Calculated properties

Ta2Re3W2 (#8) / DFT-HSE06 / mean density of states in a window of roughly ±0.4 eV centred on EF: 0.436 states/eV per atom / alloy formation enthalpy from the C2/m parent compounds Ta2W5 and Ta2Re5: -68.53 meV atom⁻¹